First-principles data

When an H atom (neighbours Ga at 1.63 Å (which has 3 O), Zn at 1.88 Å (3 O); nearest O at 2.71 and 2.74 Å) at an O vacancy holding two H (charge 0; as two H on metals; the missing O was bonded to 2 Ga and 1 Zn; nearest metals Zn at 1.8 Å, Ga at 2.0 Å, Ga at 2.2 Å, In at 3.6 Å and Zn at 3.7 Å) in amorphous InGaZnO4 generated with a cooling rate of 270 K/ps is calculated with r2SCAN (remark: such values missed their lab check, which had only other elements; a learned potential made the glass; includes a lasting rearrangement of the glass), the quadrupole coupling C_Q of ²H is 0.068 MHz and the field-gradient asymmetry η is 0.32.